formula; symmetry; method; largest atomic spin magnetic moment [Bohr magnetons]
BaEu2Zr2S7; I4/mmm; PBE+U; 6.730